Compound  System  Theory  Remark  Result
amorphous gallium zinc oxide with an atomic Ga:Zn ratio of 1:2  Zn atom (bonded to 4 O; 3.91 Å from the defect) at an O vacancy holding one H (charge +1; as H on metal; the missing O was bonded to 4 Zn; nearest metals Zn at 1.7 Å, Zn at 2.0 Å, Zn at 2.2 Å, Zn at 2.7 Å and Zn at 3.2 Å)  LAK on r2SCAN geometries  such values missed their lab check; a learned potential made the glass  ⁶⁷Zn quadrupole coupling constant (C_Q) 25.4 MHz
amorphous gallium zinc oxide with an atomic Ga:Zn ratio of 1:5  Zn atom (bonded to 5 O; to 4 O without the defect; 3.73 Å from the defect) at an O vacancy holding two H (charge 0; as two H on metals; the missing O was bonded to 1 Ga and 3 Zn; nearest metals Ga at 1.6 Å, Zn at 2.1 Å, Zn at 2.2 Å, Zn at 3.0 Å and Zn at 3.5 Å)  LAK on r2SCAN geometries  such values missed their lab check; a learned potential made the glass; includes a lasting rearrangement of the glass  ⁶⁷Zn quadrupole coupling constant (C_Q) 15.6 MHz
amorphous indium zinc oxide with an atomic In:Zn ratio of 1:5  Zn atom (bonded to 3 O; to 4 O without the defect; 1.67 Å from the defect) at an O vacancy (charge 0; the missing O was bonded to 2 In and 2 Zn; nearest metals Zn at 1.7 Å, In at 1.9 Å, In at 2.3 Å, Zn at 2.3 Å and Zn at 2.9 Å)  r²SCAN  such values missed their lab check; a learned potential made the glass; it may ionize in a larger cell  ⁶⁷Zn quadrupole coupling constant (C_Q) -15.6 MHz; quadrupole asymmetry parameter η 0.34
amorphous In-Zn oxide (In:Zn = 1:2)  Zn atom (bonded to 4 O at 1.96 to 2.00 Å), defect-free, quenched sample 4  r2SCAN with semicore states  such values missed their lab check; a learned potential made the glass  ⁶⁷Zn quadrupole coupling constant (C_Q) 20.5 MHz
amorphous indium zinc oxide with an atomic In:Zn ratio of 1:3  Zn atom (bonded to 4 O; 2.40 Å from the defect) at interstitial H (charge +1; as a hydroxyl; nearest metals Zn at 2.3 Å, Zn at 2.4 Å, Zn at 2.5 Å, Zn at 2.8 Å and In at 3.3 Å)  r²SCAN  such values missed their lab check; a learned potential made the glass; includes a lasting rearrangement of the glass  ⁶⁷Zn quadrupole coupling constant (C_Q) -20.6 MHz; quadrupole asymmetry parameter η 0.47